Computed values

| compound | symmetry | system | theory | remark | result | observed |
|---|---|---|---|---|---|---|
| Li2MnSn3O8 | R-3m | - | r2SCAN+U | - | largest atomic moment 4.27 μB; magnetisation 0.00 T; lead of parallel spins over the best other order -3 meV per magnetic atom | - |
| Ca2MoO4 | Fd-3m | - | DFT-r2SCAN | - | density 4.06 g/cm³; energy above competing phases 222 meV/atom; cohesive energy 5.62 eV/atom | - |
| Mn2Ti3N5 | R-3m | - | r2SCAN+U | - | density 5.32 g/cm³; energy above competing phases -11 meV/atom; states at Fermi level 0.16 per eV per atom | - |
| zinc-blende LiF | - | (110) face | r2SCAN+rVV10 | - | ionization potential 8.31 eV | LiF (Fm-3m): ionisation energy 12.3 eV (approximate; called work function, vacuum level to valence band top) |
| Ca2SnI3 | P3m1 | - | r2SCAN+rVV10 | the crystal is unstable | energy to give off solid I 2.00 eV per I atom | - |
| YZnGaO4 | C2/m | - | DFT-r2SCAN | - | density 5.59 g/cm³; energy above competing phases 43 meV/atom; cohesive energy 5.42 eV/atom | - |
| BaCr2Te4 | Pmmn | - | DFT-r2SCAN | - | density 5.44 g/cm³; energy above competing phases 29 meV/atom; cohesive energy 3.49 eV/atom | - |
| Cu8Cd2Fe4Sc2Sb2O21 | P1 | - | r2SCAN+U | - | volume 12.3 Å³ per atom | - |